Calculated properties

C4H6N6O6 [P-1] by r2SCAN+rVV10 → conduction-band density-of-states effective mass 3.1 m_0, NC (300 K) 1.4e+20 cm^-3, energy distance from the lowest conduction band to the next 0.05 eV, hole mass 2.3 m_0, hole DOS mass mdh 2.3 m_0, hole effective density of states (Nv) at 300 K 8.8e+19 cm^-3
C12H8Cl2FeO4S8 [P-1] by r2SCAN+rVV10 → conduction-band density-of-states effective mass 3.6 m_0, NC (300 K) 1.7e+20 cm^-3, energy separation to the next conduction band of the same spin 0.01 eV, hole mass 0.76 m_0, hole DOS mass mdh 1.2 m_0, hole effective density of states (Nv) at 300 K 3.4e+19 cm^-3
Cs2HoS4Tb [P-3m1] by r2SCAN+rVV10 → conduction-band density-of-states effective mass 1.2 m_0, NC (300 K) 3.1e+19 cm^-3, energy distance from the lowest conduction band to the next 0.34 eV, hole mass 1.3 m_0, hole DOS mass mdh 3.7 m_0, hole effective density of states (Nv) at 300 K 1.8e+20 cm^-3
Cs4Ag2BiSb [Amm2] by r2SCAN+rVV10 → conduction-band density-of-states effective mass 0.78 m_0, NC (300 K) 1.7e+19 cm^-3, energy distance from the lowest conduction band to the next 0.03 eV, hole mass 2.7 m_0, hole DOS mass mdh 3.3 m_0, hole effective density of states (Nv) at 300 K 1.5e+20 cm^-3
BeO6Si2Zn [Ibam] by r2SCAN meta-GGA → conduction-band density-of-states effective mass 0.52 m_0, NC (300 K) 9.5e+18 cm^-3, energy distance from the lowest conduction band to the next 2.33 eV, hole mass 2.2 m_0, hole DOS mass mdh 3.4 m_0, hole effective density of states (Nv) at 300 K 1.6e+20 cm^-3
Al2As3Ga [Cc] by r2SCAN meta-GGA → conduction-band density-of-states effective mass 0.79 m_0, NC (300 K) 1.8e+19 cm^-3, energy distance from the lowest conduction band to the next 0.24 eV, hole mass 0.48 m_0, hole DOS mass mdh 1.5 m_0, hole effective density of states (Nv) at 300 K 4.6e+19 cm^-3
Ba2HgS3 [Pnma] by r2SCAN+rVV10 → conduction-band density-of-states effective mass 0.34 m_0, NC (300 K) 5e+18 cm^-3, energy distance from the lowest conduction band to the next 0.19 eV, hole mass 1.9 m_0, hole DOS mass mdh 2.1 m_0, hole effective density of states (Nv) at 300 K 7.7e+19 cm^-3
Mg5NiO6 [C2/m] by r2SCAN+U → conduction-band density-of-states effective mass 28 m_0, NC (300 K) 3.8e+21 cm^-3, energy separation to the next conduction band of the same spin 0.00 eV, hole mass 7.3 m_0, hole DOS mass mdh 17 m_0, hole effective density of states (Nv) at 300 K 1.8e+21 cm^-3
C30H22Cl4CuN8O4 [P-1] by r2SCAN+rVV10 → conduction-band density-of-states effective mass 11 m_0, NC (300 K) 9.5e+20 cm^-3, energy separation to the next conduction band of the same spin 0.51 eV, separation between Ec↑ and Ec↓ 0.46 eV, hole DOS mass mdh 9.0 m_0, hole effective density of states (Nv) at 300 K 6.8e+20 cm^-3
CeP2Rb2S7 [C2] by r2SCAN+rVV10 → conduction-band density-of-states effective mass 6.6 m_0, NC (300 K) 4.2e+20 cm^-3, energy separation to the next conduction band of the same spin 0.00 eV, separation between Ec↑ and Ec↓ 0.49 eV, hole DOS mass mdh 14 m_0, hole effective density of states (Nv) at 300 K 1.3e+21 cm^-3
AgCaCuF6 [P-31c] by r2SCAN meta-GGA → conduction-band density-of-states effective mass 6.9 m_0, NC (300 K) 4.6e+20 cm^-3, energy separation to the next conduction band of the same spin 0.18 eV, hole mass 3.8 m_0, hole DOS mass mdh 5.2 m_0, hole effective density of states (Nv) at 300 K 3e+20 cm^-3
Sr2Fe3O3Se2 [Pbam] by r2SCAN meta-GGA → conduction-band density-of-states effective mass 7.5 m_0, NC (300 K) 5.2e+20 cm^-3, energy separation to the next conduction band of the same spin 0.02 eV, hole mass 26 m_0, hole DOS mass mdh 14 m_0, hole effective density of states (Nv) at 300 K 1.4e+21 cm^-3
C7H7NO3 [P-1] by r2SCAN+rVV10 → conduction-band density-of-states effective mass 4.0 m_0, NC (300 K) 2e+20 cm^-3, energy distance from the lowest conduction band to the next 0.24 eV, hole mass 14 m_0, hole DOS mass mdh 13 m_0, hole effective density of states (Nv) at 300 K 1.2e+21 cm^-3
Al2MgSeTe3 [P1] by r2SCAN+rVV10 → conduction-band density-of-states effective mass 0.48 m_0, NC (300 K) 8.3e+18 cm^-3, energy distance from the lowest conduction band to the next 0.33 eV, hole mass 1.1 m_0, hole DOS mass mdh 4.8 m_0, hole effective density of states (Nv) at 300 K 2.7e+20 cm^-3
FeMg14O16Zn [Pmmm] by r2SCAN+U → conduction-band density-of-states effective mass 0.39 m_0, NC (300 K) 6.2e+18 cm^-3, energy separation to the next conduction band of the same spin 0.15 eV, hole DOS mass mdh 18 m_0, hole effective density of states (Nv) at 300 K 2e+21 cm^-3, energy separation to the next valence band of the same spin 0.59 eV
AgF6Fr2Ir [Fm-3m] by r2SCAN meta-GGA → conduction-band density-of-states effective mass 1.7 m_0, NC (300 K) 5.4e+19 cm^-3, energy distance from the lowest conduction band to the next 1.34 eV, hole mass 42 m_0, energy spacing of the two uppermost valence bands 0.00 eV
trigonal Bi2Mg3 by r2SCAN+rVV10 → conduction-band density-of-states effective mass 0.65 m_0, NC (300 K) 1.3e+19 cm^-3, energy distance from the lowest conduction band to the next 1.04 eV, hole mass 0.20 m_0, hole DOS mass mdh 0.51 m_0, hole effective density of states (Nv) at 300 K 9.1e+18 cm^-3
MgO2Sr [Pnma] by r2SCAN meta-GGA → conduction-band density-of-states effective mass 0.39 m_0, NC (300 K) 6e+18 cm^-3, energy distance from the lowest conduction band to the next 0.41 eV, hole mass 2.5 m_0, hole DOS mass mdh 7.3 m_0, hole effective density of states (Nv) at 300 K 4.9e+20 cm^-3
Li3LaBi2S6 [C2/m] by r2SCAN meta-GGA → conduction-band density-of-states effective mass 1.5 m_0, NC (300 K) 4.4e+19 cm^-3, energy distance from the lowest conduction band to the next 0.40 eV, hole mass 0.60 m_0, hole DOS mass mdh 0.77 m_0, hole effective density of states (Nv) at 300 K 1.7e+19 cm^-3
Cm(OH)3 [P63/m] by r2SCAN meta-GGA → conduction-band density-of-states effective mass 0.49 m_0, NC (300 K) 8.6e+18 cm^-3, energy separation to the next conduction band of the same spin 1.17 eV, hole mass 9.6 m_0, hole DOS mass mdh 16 m_0, hole effective density of states (Nv) at 300 K 1.7e+21 cm^-3
CuSe2Y [P2/m] by r2SCAN meta-GGA → conduction-band density-of-states effective mass 0.41 m_0, NC (300 K) 6.7e+18 cm^-3, energy distance from the lowest conduction band to the next 0.57 eV, hole mass 0.70 m_0, hole DOS mass mdh 0.73 m_0, hole effective density of states (Nv) at 300 K 1.6e+19 cm^-3
wurtzite-stannite Ag2GeS4Zn by r2SCAN meta-GGA → conduction-band density-of-states effective mass 0.20 m_0, NC (300 K) 2.2e+18 cm^-3, energy distance from the lowest conduction band to the next 0.84 eV, hole mass 0.93 m_0, hole DOS mass mdh 1.5 m_0, hole effective density of states (Nv) at 300 K 4.5e+19 cm^-3
MgMn4Nb4O24Ta4 [P2] by r2SCAN+U → conduction-band density-of-states effective mass 7.0 m_0, NC (300 K) 4.7e+20 cm^-3, energy separation to the next conduction band of the same spin 0.00 eV, hole mass 4.7 m_0, hole DOS mass mdh 5.6 m_0, hole effective density of states (Nv) at 300 K 3.3e+20 cm^-3
Br6GaInZr [P-31c] by r2SCAN+rVV10 → conduction-band density-of-states effective mass 5.6 m_0, NC (300 K) 3.3e+20 cm^-3, energy distance from the lowest conduction band to the next 0.00 eV, hole mass 1.0 m_0, hole DOS mass mdh 1.3 m_0, hole effective density of states (Nv) at 300 K 3.6e+19 cm^-3